DFT results

Compound; Space group; System; Theory; Result; measured
triclinic HfZr3O8; P1, no. 1; -1.5% strain applied along the [001] axis; MACE-MPA-0+D3(BJ) (machine-learned potential); "E_strain 1.360 meV per atom; σ (uniaxial, tension positive) -2.397 GPa"; -
cubic Na3ScI6; Fm-3m, no. 225; -; SevenNet-0 (machine-learned potential); volume 41.8 Å3/atom; -
pyrite cobalt disulphide; -; -; DFT-PBE; total magnetic moment per atom 0.30 Bohr magnetons per atom; saturation moment per atom = 0.28 μB (ground state)
triclinic Ga2Ge4O11; P-1, no. 2; -; rev-vdW-DF2; me* 0.37 m₀; -
orthorhombic TiNbMo2; Imm2, no. 44; +1.6% isotropic strain within the (001) plane; DFT-PBEsol; "lattice parameter a 3.207 Å; length of lattice vector b 4.493 Å; lattice constant c 8.936 Å; mass density 8.581 g/cc; mean nearest-neighbour distance 2.699 Å; distance from titanium to the closest atom in its first coordination shell 2.762 Å"; -
rhombohedral GaVGe2; R3m, no. 160; -; rev-vdW-DF2; volume 16.9 Å3/atom; -
trigonal TiSi2C3; P3m1, no. 156; -4.5% (0001) biaxial strain, out-of-plane dimension fixed; DFT-PBEsol; "E_strain 77.65 meV per atom; ⟨σ∥⟩ (tension positive) -27.23 GPa"; -
orthorhombic Si7C3; Imm2, no. 44; under 4 GPa pressure; DFT-PBEsol; volume 13.8 Å3/atom; -